DFT results

We ran r2SCAN+rVV10 on Ba$_{2}$CeNaS$_{4}$ [P2/m, monoclinic] and found that its energy above hull is 59 meV/atom, its cohesive energy is 4.98 eV/atom and its density is 4.14 g/cm³.